Simulation summary

Within PBEsol+DMFT, CoNi2Zn (P4/mmm) is found to have a calculated band gap of 0.0 eV. the (100) LaPtGe3 surface (P2/m) (17.0-Å-thick slab) was studied in DFT-r2SCAN, where its calculated band gap equals 0.0 eV. CrAl (P4/nmm) was studied in DFT-PBEsol, where its calculated band gap equals 0.0 eV. A sheet of ZrSn2PtSe8 (C2) (1 layer) was studied in DFT-HSE06, where its calculated band gap equals 1.4 eV. the (100) BaMgY2O5 surface (Immm) (3.8-Å-thick slab) was studied in TPSS, where its calculated band gap equals 2.8 eV. the (110) FePd2Zn surface (P4/mmm) (3.9-Å-thick slab) was studied in DFT-PBEsol, where its calculated band gap equals 0.0 eV. Within DFT-r2SCAN, NiO2F (C222_1) (remark: doubtful: a missing or small moment may come from starting with too little spin, or none) is found to have a calculated band gap of 0.0 eV. AgAlSTe (I2_12_12_1) was studied in DFT (LDA), where its calculated band gap equals 0.9 eV. Within HISS, Ba2TiS3Se (Immm) is found to have a calculated band gap of 0.7 eV. ordered Ga0.75Al0.25P0.25As0.75 (Pmm2) was studied in MS2, where its calculated band gap equals 1.4 eV. FrKI2 (R-3m) was studied in DFT-HSE06, where its calculated band gap equals 4.6 eV. the (0001) AgCu8 surface (R-3) (6.3-Å-thick slab) was studied in BLYP, where its calculated band gap equals 0.0 eV. Within DFT-HSE06, WCoGe (P-62m) is found to have a calculated band gap of 0.0 eV. The (110) surface of MgIr4 (I4/m) (8.6 Å film) was studied in DFT (LDA), where its calculated band gap equals 0.0 eV. the (100) Ti6C2N surface (P4_2/mnm) (5.0-Å-thick slab) was studied in DFT-HSE06, where its calculated band gap equals 0.0 eV. Within r2SCAN+rVV10, ordered Hf0.5Zr1.5Ni3 (Cm) is found to have a calculated band gap of 0.0 eV.